PtYMgGe2 (space group I-4m2, tetragonal)
functional: HSE06 hybrid DFT
lowest optical phonon at the zone centre (negative if imaginary): 77.94 cm⁻¹

Ca2CdO3 (space group P-3m1), on the lattice of Ca2MgO3
functional: r2SCAN meta-GGA
lowest optical phonon at the zone centre (negative if imaginary): 134.4 cm⁻¹
mean electronic relative permittivity: 3.962
long-wavelength refractive index (mean over directions): 1.990
birefringence (extraordinary less ordinary index): -0.017

BiTl3Te4 (space group I4/mmm, tetragonal)
functional: PET-OMat-S (machine-learned potential)
lowest optical phonon at the zone centre (negative if imaginary): -53.15 cm⁻¹

Al3NiMg2 (space group P6_3/mmc, hexagonal)
functional: PET-OMat-S (machine-learned potential)
lowest optical phonon at the zone centre (negative if imaginary): 110.8 cm⁻¹